Calculated properties

Crystal  Space group  System  experimental value  Method  Mean electron mass [m_e]
Ga6Al2NP7  No. 6  -  -  rSCAN  0.20
SnCO4  I-4  -  -  PBE+D3  0.61
tetragonal ZrOS  No. 129  +3% uniaxial strain along [110]  -  PBEsol  0.41
ordered AlAs0.5Sb0.5  No. 115  -3% uniaxial strain along [100]  -  PBEsol  0.14
Zr2TiGeO8  No. 8  +3% biaxial strain in the (100) plane  -  LDA  1.28
SrPbTi2O6  No. 225  -  -  PW91  0.62
TaNb2AsO10  No. 6  -  -  MS2  0.99
α-Ge3N4  -  -  -  LDA  0.27
WO3  No. 63  -  WO3 (P21/c): electron mass 0.9 m_e (298 K, approximate value)  PBE  0.37
SnS2  -  sheet, +1% biaxial strain in its plane  -  TPSS  0.39
HgIn2Se4  No. 82  -  -  PBEsol  0.07
SSi3O8  No. 5  -  -  PBE  1.60